Computed values

With DFT-r2SCAN, we obtain for Co6MnAs4 [P-6m2] a manganese 3d occupation number per atom of 5.4, a manganese 3d band centre (filled states only, Fermi level at zero) of -3.77 eV, a cobalt 3d occupation number per atom of 8.0, a cobalt 3d band centre (filled states only, Fermi level at zero) of -2.09 eV, an arsenic 4s occupation number per atom of 1.6 and an arsenic 4s band centre (filled states only, Fermi level at zero) of -12.67 eV.
Calculations on La2PbBr2 [R-3m] with r2SCAN+rVV10 yield a lead 6s occupation number per atom of 1.4, a VBM-referenced center of mass of the occupied Pb 6s partial DOS of -7.86 eV, a lead 6p occupation number per atom of 3.0, a VBM-referenced center of mass of the occupied Pb 6p partial DOS of -0.91 eV, a lanthanum 5d occupation number per atom of 1.8 and a lanthanum 4f occupation number per atom of 0.2.